Calculated properties

Task: estimate the PBE0-D3(BJ)//ωB97X-D3(BJ) result for the product complex of the gas-phase reaction Si(CH3)2(N(CH3)2)2 + B(OH)(OSiH3)2 → Si(CH3)2(N(CH3)2)(OB(OSiH3)2) + HN(CH3)2 (singlet; second reactant: a molecular model of boron's hydroxyl; surface modeled: silica) (remark: not checked against measurements).
Answer: enthalpy at 298 K with respect to the infinitely separated reactants -121.8 kJ/mol

Q: What does ωB97M-V//ωB97X-D3(BJ) give for the gas-phase dissociative electron attachment e⁻ + SnCl3(acac) → SnCl2(acac)⁻ + Cl (acac: acetylacetonato) (remark: not checked against measurements)?
A: The reaction threshold energy from thermochemistry at 0 K is 0.09 eV.

Task: estimate the r2SCAN-D4//ωB97X-D3(BJ) result for the gas-phase silylation Rh(C2H4)2(acac) + Si2H6 → Rh(C2H4)2(SiH3) + SiH3OC(CH3)(CHC(CH3)(O)) (acac: acetylacetonate) (remark: not checked against measurements; a far lower saddle may exist).
Answer: ΔHTS (298 K, singlet, step 2 of 2, vs. separated reactants) 39.4 kJ/mol

Q: What does ωB97X-D3(BJ) give for the gas-phase protolysis TiBr4 + HCOOH → Ti(HCOO)Br3 + HBr?
A: The ΔS_rxn at 298 K and 1 bar is -4.7 J/(mol K) and the ΔZPE of reaction is -12.8 kJ/mol.

Task: estimate the PBEsol (partly with r2SCAN force constants) + T-matrix and Boltzmann transport result for a carbon dopant on a hafnium site in monoclinic HfO2 (P21/c, no. 14) (neutral, C relaxed off the site, like an interstitial beside a vacancy, 1e20 defects/cm³, axes a < b < c) (remark: the same calculation in r2SCAN missed its lab check; the host's anharmonic force constants fit less well than usual).
Answer: a-axis phonon thermal conductivity at 300 K 9.46 W m-1 K-1, lattice thermal conductivity along the b axis at 300 K 10.5 W m-1 K-1 and phonon thermal conductivity normal to the (001) plane at 300 K 8.33 W m-1 K-1

Q: What does PBE0-D3(BJ) give for the gas-phase reaction Sn(dmamp)2 → Sn(dmamp) + dmamp (dmamp: 1-dimethylamino-2-methyl-2-propoxo)?
A: The reactant Sn-O distance to the leaving group is 2.060 Å, the reactant Sn-N distance to the leaving group is 2.575 Å, the sum of Wiberg-Mayer bond orders to the leaving ligand is 0.89, the Σq_Bader over the atoms of the leaving ligand, reactant state is -0.65 e and the De to unrelaxed fragments is 409 kJ/mol.

Q: What does transition-state theory on ωB97M-V//PBE0-D3(BJ) give for the gas-phase reaction SnBr4 + H2S → SnBr3(SH) + HBr (remark: not checked against measurements; the barrier from the reactants' complex may be much higher)?
A: The log10 of the pseudo-first-order rate constant in s⁻¹ at 100 Pa of co-reactant and 200 °C is -7.1, the log10 of the pseudo-first-order rate constant in s⁻¹ at 100 Pa of co-reactant and 300 °C is -5.3 and the log10 of the pseudo-first-order rate constant in s⁻¹ at 100 Pa of co-reactant and 400 °C is -4.0.

Q: What does rev-vdW-DF2 give for the reaction Co(acac)2(g) + 2 Al(CH3)2Cl(g) → CoAl(s) + 1/2 AlCl3(g) + 1/2 AlCl(g) + 7/2 C2H4(g) + 4 CO(g) + 3 CH4(g) (acac: acetylacetonate) (remark: this method missed its lab check, putting depositions too far uphill)?
A: The ΔE_elec of reaction is 5.06 eV, the reaction free energy at 200 °C with each gas at 1 bar is -1.15 eV, the reaction free energy at 300 °C with each gas at 1 bar is -2.32 eV and the reaction free energy at 400 °C with each gas at 1 bar is -3.47 eV.

Q: What does transition-state theory on rev-vdW-DF2//r2SCAN+rVV10 give for the reaction O-H* + Mo(NtBu)2(NMe2)2 → O-Mo(NtBu)2(NMe2)* + HNMe2 (Mo(NtBu)2(NMe2)2 = bis(tert-butylimido)bis(dimethylamido)molybdenum) at a full inhibitor layer of (dimethylamino)trimethylsilane (bound by SiMe3(NMe2) + H* → SiC3H9* + C2H7N; 2.8 per nm²), less one molecule per cell, on amorphous SiO2 with 4.1 OH per 100 Å² of surface (1.45 nm² cell, gas at 10 Pa) (remark: not checked against measurements; one patch of a glass that a learned potential made; the slab has a lower form; with estimated vibrations)?
A: The log10 of the net turnover frequency in s⁻¹ at 150 °C, neglecting competing reactions is -0.7, the log10 of the net turnover frequency in s⁻¹ at 250 °C, neglecting competing reactions is -1.5 and the log10 of the net turnover frequency in s⁻¹ at 350 °C, neglecting competing reactions is -2.0.

Task: estimate the r2SCAN+rVV10 result for CO2 precursor or reactant on a fluorinated α-Al2O3(0001) surface with 15.3 bridging fluorine atoms per nm² (coverage 0.73 per nm², intact).
Answer: Bader charge on the adsorbate (net, positive for electron loss) 0.00 e and shift in the local vacuum level above the surface upon adsorption -0.01 eV

Task: estimate the r2SCAN result for a carbon dopant on a boron site next to a carbon dopant on a boron site in zinc-blende BN (charge +1, Cs symmetry, atom: the defect's C with the shorter distance to its nearest N, with 4 N as neighbours).
Answer: Einstein frequency along the stiffest axis (all other atoms fixed) 1000 1/cm, second-highest vibrational wavenumber from the single-atom partial Hessian (all other atoms frozen) 922 1/cm and single-atom vibrational frequency in the softest direction with all other atoms frozen 895 1/cm

Task: estimate the transition-state theory on PBEsol with r2SCAN+rVV10's prefactor result for a single Ir adatom at an A-type step on Ir(111) with In in every other edge site (remark: the same calculation in r2SCAN+rVV10 missed its lab check on barriers; the adatom is metastable, as it's lower once it enters or rearranges the surface; the added element's arrangement is assumed).
Answer: adatom jump rate per path on the terrace at 25 °C 28000 s⁻¹, adatom jump rate per path on the terrace at 100 °C 1.1e+06 s⁻¹, adatom jump rate per path on the terrace at 250 °C 7.4e+07 s⁻¹ and adatom jump rate per path on the terrace at 400 °C 7.5e+08 s⁻¹